Calculated properties

Crystal	Space group	Method	Calculated E_gap [eV]
Ba3O7Ti2	Fmm2, No. 42	HSE06	3.86